First-principles data

crystal & space group & method & surface energy [J/m2] \\
\hline
Ba$_{2}$GeSe$_{4}$ (010) & P2$_{1}$/m & r²SCAN+rVV10 & 0.43 \\
Y$_{3}$IrO$_{6}$ (21$\bar{3}$1) & R$\bar{3}$ & r²SCAN & 1.31 \\